Calculated properties

4H-SiC, defect pair of a C vacancy defect and Si-site P, ground-state configuration in each charge state / DFT-HSE06 (remark: its two charges lie on unlike sites or axes; not checked against measurements) / transition level above valence band (0/-1): 2.49 eV / pressure coefficient of the transition level's height above the valence band (0/-1): 0 meV/GPa / pressure coefficient of the transition level's depth below the conduction band (0/-1): 2 meV/GPa